Simulation summary

compound  space group  system  method  ⁶⁹Ga quadrupolar coupling constant C_Q [MHz]  N↑ − N↓ in the atom's Voronoi cell [electrons]
wurtzite GaN  P63mc  Mn on Ga's site next to interstitial H, charge +1, spin 2, about Cs symmetry, nucleus: Ga with 4 N at 1.94 to 2.02 Å, 4.45 Å from the atom with the most spin  r2SCAN on HSE06 geometries  18.0  0.017